Calculated properties

TiMo (Fd-3m, cubic) by r2SCAN → ρ(300 K) 29.2 μΩ cm
ZrV<sub>2</sub>Mo<sub>3</sub> (Cmmm, orthorhombic), on the lattice of TiV2Mo3 by PBEsol → ρ(300 K) 10.1 μΩ cm